Calculated properties

HSE06, on the structure from r2SCAN+rVV10 run on CSe2 (I-42d) finished: optical dielectric constant ε∞ calculated with HSE06 = 7.49
HSE06, on the structure from r2SCANh run on cubic perovskite ZrPbO3 finished: optical dielectric constant ε∞ calculated with HSE06 = 5.72; vs measured: ZrPbO3 (Pbam): electronic permittivity = 4.8